At the r²SCAN level, CsAsO₂ (P-4) shows a V/N of 23.6 Å3/atom.

At the rev-vdW-DF2 level, As₂TeI (R-3m) shows a V/N of 28.9 Å3/atom.